[LAK] Ta12SnGeSi2 in Fm-3 (remark: doubtful: it includes the strain energy of another functional's geometry): enthalpy of mixing ΔH_mix from the Pm-3 end members Ta6GeSi and Ta6SnSi = -7.395 meV/atom